Computed values

formula; symmetry; case; functional; remark; energy relative to its best terrace site [eV]
Ru; P63/mmc; adsorbed atomic S on the (0001) surface, unreconstructed, with the A step (close-packed, with a square microfacet), on the vicinal (01-19) surface with terraces 10.5 Å wide on average, between A and B steps in turn, one S per 8.1 Å of step, with S at the step, bonded to 2 Ru of the step's foot, 2 Ru of the step's edge and 1 Ru of the terrace; PBEsol; not checked against measurements; -0.33
Al; Fm-3m; adsorbed atomic H on the (111) surface, unreconstructed, with the B step (close-packed, with a triangular microfacet), on the vicinal (332) surface with terraces 13.1 Å wide, one H per 8.5 Å of step, with H at the step, bonded to 2 Al of the step's edge; r²SCAN+rVV10 on rescaled PBEsol geometries; not checked against measurements; -0.04